First-principles data

According to harmonic transition-state theory on r²SCAN+rVV10//rev-vdW-DF2, the reaction Rh(EtCp)(chd)* → Rh(cyclo[C(CHCH3)CHCHCHCH])(chd)* + H* on Rh(211) precovered with 1.1 (EtCp) per nm² (1.78 nm² cell, chd: 1,3-cyclohexadiene) (remark: the same calculation in rev-vdW-DF2 missed its lab check on clean surfaces' barriers; an adsorbate's ring lies on the surface, and has nearly left its metal; DFT didn't follow the whole path; the slab's lower magnetic state isn't used; may be too fast, as any rise to the separated fragments isn't counted) has a log10 kf(200 °C) in s⁻¹ of 7.8, a log10 kf(300 °C) in s⁻¹ of 8.8 and a log10 kf(400 °C) in s⁻¹ of 9.5.